Simulation summary

VPd3 (space group Pm-3m, no. 221), v_V^{0}, V-rich conditions by r²SCAN => unrelaxed formation energy 1.69 eV, change of net moment 1.8 μB
Ti3GaC2 MAX phase, V_C^{0}, C-rich conditions by r²SCAN => unrelaxed formation energy 3.09 eV, change of net moment 0.0 μB
half-Heusler TiNiSb, V_Ti^{0}, Ti-rich conditions by r²SCAN => unrelaxed formation energy -0.09 eV, change of net moment 0.6 μB
LaTiGe (space group P4/nmm), neutral Ge vacancy, Ge-rich by r²SCAN => unrelaxed formation energy 3.63 eV, change of net moment 0.1 μB
ordered LiTa0.125Nb0.875O3 (space group R3, no. 146), V_O^{0}, 9b site (0.02, 0.17, 0.22), under O-rich conditions by r²SCAN => unrelaxed formation energy 6.61 eV, change of net moment 0.0 μB
NdNiAl4 (space group Cmcm, no. 63), V_Ni^{0}, Ni-rich conditions by r²SCAN => unrelaxed formation energy 2.39 eV, change of net moment without 4f moments 0.0 μB
Hf2Mn3Fe (space group R-3m, no. 166), V_Fe^{0}, Fe-rich conditions by r²SCAN => unrelaxed formation energy 2.35 eV, change of net moment 0.3 μB
Ba2Pt (space group R-3m, no. 166), V_Pt^{0}, Pt-rich conditions by r²SCAN+rVV10 => unrelaxed formation energy 1.88 eV
Zr3SnO8 (space group I-42m, no. 121), V_Sn^{0}, Sn-rich conditions by r²SCAN (remark: Another defect let the crystal relax to a form that is 2 meV per atom lower, so the crystal is unstable at 0 K) => unrelaxed formation energy 11.52 eV, change of net moment 2 μB
zero-dimensional perovskite Cs4PbBr6 (space group R-3c, no. 167), V_Pb^{0}, Pb-rich conditions by r²SCAN+rVV10 => unrelaxed formation energy 5.56 eV, change of net moment 2 μB
3R-NbS2, V_S^{0}, 3a site (0, 0, 0.42), S-rich conditions by r²SCAN+rVV10 => unrelaxed formation energy 3.27 eV, change of net moment 1.9 μB
PrNiZn (space group P-62m, no. 189), V_Pr^{0}, Pr-rich conditions by r²SCAN => unrelaxed formation energy 3.47 eV, change of net moment without 4f moments 0.0 μB
K2CrO4 (space group Pnma, no. 62), V_O^{0}, O-rich growth conditions, 4c site at fractional coordinates (0.2, 0.25, 0.43) by r²SCAN => unrelaxed formation energy 4.53 eV, change of net moment 0.0 μB
ordered GeSe0.75S0.25 (space group Pmn2_1, no. 31), V_S^{0}, S-rich conditions by r²SCAN (remark: Another defect let the crystal relax to a form that is 28 meV per atom lower, so the crystal is unstable at 0 K, and these numbers are for the undistorted form) => unrelaxed formation energy 2.80 eV, change of net moment 0.0 μB
V6CS2 (space group C2/m), neutral V vacancy, site 4i at 0.35 0 0.57, V-rich by r²SCAN => unrelaxed formation energy 1.92 eV, change of net moment 0.0 μB
CaNiGe2 (space group Cmcm), neutral Ca vacancy, Ca-rich by r²SCAN => unrelaxed formation energy 3.60 eV, change of net moment 0.0 μB
SrPdGa3 (space group Cmcm, no. 63), V_Sr^{0}, Sr-rich conditions by r²SCAN => unrelaxed formation energy 3.75 eV, change of net moment 0.0 μB
Hf5Al3N (space group P6_3/mcm, no. 193), V_Hf^{0}, Wyckoff position 4d (1/3, 2/3, 0), Hf-rich conditions by r²SCAN => unrelaxed formation energy 2.99 eV
Ce3In (space group Pm-3m), neutral In vacancy, In-rich by r²SCAN => unrelaxed formation energy 3.17 eV, change of net moment 2.7 μB
SrPdIn (space group Pnma, no. 62), V_Pd^{0}, Pd-rich conditions by r²SCAN => unrelaxed formation energy 1.55 eV, change of net moment 0.0 μB
GdCuO2 (space group P6_3/mmc, no. 194), V_Gd^{0}, Gd-rich conditions by r²SCAN => unrelaxed formation energy 12.59 eV, change of net moment 4.1 μB
SrCu2Sb2 (space group P4/nmm), neutral Sb vacancy, site 2b at 0.75 0.25 0.5, Sb-rich by r²SCAN => unrelaxed formation energy 0.95 eV, change of net moment 0.0 μB
Cs3CeHo2Te6 (space group C2/m), neutral Ho vacancy, Ho-rich by r²SCAN+rVV10 => unrelaxed formation energy 6.38 eV
UPt3 (space group P6_3/mmc, no. 194), V_U^{0}, U-rich conditions by r²SCAN => unrelaxed formation energy 5.04 eV, change of net moment -4 μB
Fe4Al3B2 (space group P4/mmm, no. 123), V_B^{0}, B-rich conditions by r²SCAN => unrelaxed formation energy 2.17 eV, change of net moment 0.0 μB
Sc3AgAu2 (space group P4/mmm, no. 123), V_Ag^{0}, Ag-rich conditions by r²SCAN => unrelaxed formation energy 1.41 eV, change of net moment 0.0 μB
La6BO6N3 (space group Cmcm, no. 63), V_B^{0}, B-rich conditions by r²SCAN (remark: ends as another defect, in which one N atom has moved into the empty site) => unrelaxed formation energy 8.27 eV
β-Zn2P2O7 (space group C2/m), neutral O vacancy, site 2c at 0 0 0.5, O-rich by r²SCAN => unrelaxed formation energy 5.46 eV, change of net moment 0.0 μB
Ba2CaB6O12 (space group R-3, no. 148), V_Ba^{0}, Ba-rich conditions by r²SCAN => unrelaxed formation energy 12.36 eV, change of net moment 2 μB
ordered GeSe0.25S0.75 (space group P-1, no. 2), V_Se^{0}, Se-rich conditions by r²SCAN+rVV10 => unrelaxed formation energy 2.82 eV, change of net moment 0.0 μB
WMo3Se8 (space group P-6m2), neutral Se vacancy, site 2h at 1/3 2/3 0.44, Se-rich by r²SCAN+rVV10 => unrelaxed formation energy 3.26 eV, change of net moment 0.0 μB
La2ZnRhO6 (space group P2_1/c, no. 14), V_O^{0}, 4e site (0.26, 0.72, 0.46), under O-rich conditions by r²SCAN => unrelaxed formation energy 3.69 eV, change of net moment -2 μB